Calculated properties

At the DFT (PBEsol) level, the (101̄0) facet of Pd₇Cu₄Ga (P3̄m1) (d_slab = 3.7 Å) shows a work function of 4.9 eV.
At the optPBE-vdW level, Si_Ge in La₃GeS₂ (P3̄m1) (1-in-4 replacement) shows a density of states within about 0.4 eV of the Fermi level of 0.548 states/eV per atom.
According to DFT (PBEsol), the (110) facet of CoNiZnGe (F4̄3m) (d_slab = 4.0 Å) has a net magnetic moment of 0.0 μB/atom.
At the SG4 level, Ti3Co4Ge4 (Immm) shows a density of states within about 0.4 eV of the Fermi level of 0.786 states/eV per atom.